Calculated properties

ScCuSi [#189] | r2SCAN meta-GGA | compression modulus: 120 GPa
HfTi2O6 [#12] | r2SCAN+U | compression modulus: 174 GPa
Sr3Ir4Si4 [#217] | r2SCAN meta-GGA | compression modulus: 133 GPa
Ni2PtAl3 [#123] | r2SCAN meta-GGA | compression modulus: 186 GPa
Hf3Co2Si3 [#63], spin-paired calculation | r2SCAN meta-GGA | compression modulus: 185 GPa
Cu2CoO4 [#227] | r2SCAN+U | compression modulus: 184 GPa
KIrP [#64] | r2SCAN+rVV10 | compression modulus: 68 GPa
Al2Zr5N3 [#166] | r2SCAN meta-GGA | compression modulus: 166 GPa
TiFe6Al6 [#71] | r2SCAN meta-GGA | compression modulus: 136 GPa
W2As3 [#12] | r2SCAN meta-GGA | compression modulus: 144 GPa
Ca2AlCrO5 [#46] | r2SCAN meta-GGA | compression modulus: 149 GPa
Na2SO4 [#62] | r2SCAN meta-GGA | compression modulus: 47 GPa [measured: Na2SO4 (thenardite, Fddd): bulk modulus 43.4 GPa (single crystal, 298 K, adiabatic)]
LiPtBi [F-43m] | r2SCAN meta-GGA | compression modulus: 78 GPa
AgCr3O8 [#12] | r2SCAN+U | compression modulus: 53 GPa
Na3CrF6 [#14] | r2SCAN+U | compression modulus: 54 GPa
ordered Mg0.5Zn1.5V2O7 [#1], spin-paired calculation | r2SCAN+U+rVV10 | compression modulus: 60 GPa